Calculated properties

In<sub>3</sub>AlN<sub>2</sub>As<sub>2</sub> (010) (space group Cm, No. 8), d<sub>slab</sub> = 9.1 Å by r2SCAN+rVV10 -> CBM depth below vacuum 4.69 eV
HfTiSe<sub>4</sub>, 2D form by HSE -> CBM depth below vacuum 5.13 eV
Mg<sub>3</sub>BN<sub>3</sub> (magnesium boron nitride) (space group P6<sub>3</sub>/m, No. 176), (0001) facet, d<sub>slab</sub> = 6.7 Å by HSE -> CBM depth below vacuum 2.45 eV
ScTlGeCl<sub>6</sub>, film with its surfaces parallel to the (11-20) planes, ~10 Å thick, indexed on the ordered crystal's axes, outermost Cl replaced by Br by r²SCAN -> CBM depth below vacuum 3.61 eV
BaPdO<sub>3</sub> (10-10) (space group P6<sub>3</sub>mc, No. 186), d<sub>slab</sub> = 4.9 Å by HISS -> CBM depth below vacuum 1.42 eV
Bi<sub>3</sub>SbS<sub>6</sub>, film with its surfaces parallel to the (110) planes, ~8 Å thick, indexed on the ordered crystal's axes, outermost S replaced by Te by PBEsol+D3(BJ) -> CBM depth below vacuum 4.54 eV
Y2SSeH2 (space group P-3m1), (11-20) surface, 7.5 Å film by optB88-vdW -> CBM depth below vacuum 3.42 eV
Mg<sub>3</sub>HfTi<sub>2</sub>N<sub>6</sub> (010) (space group C2/m, No. 12), d<sub>slab</sub> = 4.6 Å by optB88-vdW -> CBM depth below vacuum 4.01 eV
SiSbSe<sub>3</sub>, 2D form by mBEEF -> CBM depth below vacuum 4.38 eV
FrZnI<sub>3</sub> (110) (space group Cmc2<sub>1</sub>, No. 36), d<sub>slab</sub> = 14.5 Å by TASK -> CBM depth below vacuum 1.14 eV
NdY<sub>3</sub>S<sub>6</sub> (100) (space group P2<sub>1</sub>/m, No. 11), d<sub>slab</sub> = 10.3 Å by GGA-PBEsol -> CBM depth below vacuum 5.17 eV
AgHS (110) (space group Ama2, No. 40), d<sub>slab</sub> = 4.3 Å by r²SCAN -> CBM depth below vacuum 2.45 eV
Ti2SnO6 (space group P-31m), (10-11) surface, 12.4 Å film by GGA-PBEsol -> CBM depth below vacuum 5.07 eV
HgZnSe<sub>2</sub> (100) (space group Pna2<sub>1</sub>, No. 33), d<sub>slab</sub> = 3.6 Å by GGA-PBEsol -> CBM depth below vacuum 4.09 eV
ScNbO<sub>4</sub> (scandium niobate) (space group C2/m, No. 12), (110) facet, d<sub>slab</sub> = 11.1 Å by r2SCAN+rVV10 -> CBM depth below vacuum 3.40 eV
Sc<sub>5</sub>AlN<sub>6</sub> (010) (space group Cmmm, No. 65), d<sub>slab</sub> = 13.2 Å by GGA-PBEsol -> CBM depth below vacuum 3.32 eV